First-principles data

Crystal & Symmetry & System & Method & Result \\
\hline
trigonal K$_{2}$BaMgP$_{2}$O$_{8}$ & P$\bar{3}$m1 & (11$\bar{2}$0) surface & r2SCAN meta-GGA & E$_{surf}$ 0.80 J/m2 \\
orthorhombic IrRuO$_{4}$ & Cmmm & - & r2SCAN meta-GGA & elongation of the Wulff shape 1; flatness of the minimum-surface-energy crystal shape 1.039; fractional area of the dominant set of symmetry-equivalent faces on the Wulff polyhedron 50 %; Wulff-shape surface energy Σγ_hkl A$_{hkl}$/ΣA_hkl 1.72 J/m2; formation energy of a 5 nm nanoparticle -0.932 eV per atom; degree of sphericity of the equilibrium crystal habit 0.91 \\